Calculations on monoclinic In6N3S2O (C2/m) with PBEsol yield a ΔE_f of -0.1 eV atom⁻¹.
Calculations on ZnIn2PbCl6 (R3) with PET-MAD-S 1.6 (machine-learned potential) yield a lowest zone-center optical phonon frequency (negative if imaginary) of 17.71 cm-1.
Calculations on orthorhombic Zn4Ca2B4ON (Cmmm) with HSE06 yield a theoretical VBM–CBM gap of 0.0 eV.
With PET-OMAD-S (machine-learned potential), we obtain for triclinic GaAgCl3Br (P1) (+1% uniaxial deformation along [100]) (remark: without LO-TO splitting) a highest-frequency Γ mode without LO–TO splitting of 351 cm-1.
Calculations on trigonal MgCd2STe2 (P3m1) with PBEsol yield a bulk modulus of 44 GPa.
With r2SCAN, we obtain for rhombohedral Ge8S3Se4Te (R3m) (remark: doubtful: the gap is so narrow that the bands may be inverted) a conduction-band effective mass of 0.25 m_0.
Calculations on CuAuIn (Imma) with r2SCAN yield a DOS near E_F (about ±0.2 eV) of 0.252 states/eV per atom.
Calculations on cubic In4Pt (Pm-3m) with r2SCAN yield a density of 7.806 g/cm^3, an average distance from each atom to its closest neighbor of 2.806 Å, a cell length a of 5.183 Å and an average Pt-site bond length (6 nearest neighbors) of 2.591 Å.